When the etch step (*Si)GeI3 + HCl(g) → *SiH + GeI3Cl(g) (HCl breaking the last Ge-Si back bond) on Si(111) covered by 1 ML H (one per top Si atom) (1.15 nm² surface cell) is calculated with HSE06-D3(BJ)//r2SCAN+rVV10 (remark: not checked against measurements), the E_ads before reaction (negative = bound) is -0.28 eV, the reaction energy ΔE = E(separated products) − E(separated reactants) is 0.56 eV, the E(adsorbed products) − E(separated reactants) is 0.12 eV and the ΔE_des of the gaseous product is 0.44 eV.
We ran a collision-limit estimate on r2SCAN-D4//PBE0-D3(BJ) with Lindemann falloff on the gas-phase reaction cyclo[CH(CH3)CH2CH2CH2CH2] → cyclo[CH2CH2CH2CH2CH] + CH3 (remark: not checked against measurements) and found that its common logarithm of an upper bound to k in s⁻¹ at 300 °C, N₂ bath gas at 100 Pa is -10.0.
We ran HSE06 on r2SCAN+rVV10 geometries on a free-standing (100) film of 6 cation layers cut from rutile (P42/mnm) TiO2 (bare) (remark: not checked against measurements; the k-mesh can miss a band edge) and found that its average ionization potential of the two surfaces is 8.65 eV, its χ (mean of both faces) is 4.90 eV and its computed energy gap (counting any surface states) is 3.8 eV.
When a free-standing (010) film of 4 cation layers cut from non-polar orthorhombic (Pbcn) ZrO2 (indexed on a 5.0 × 5.6 × 5.2 Å cell, bare) is calculated with PBEsol on r2SCAN+rVV10 geometries (remark: not checked against measurements), the parent-crystal ΔE vs. bulk monoclinic (P21/c) is 159.5 meV per cation.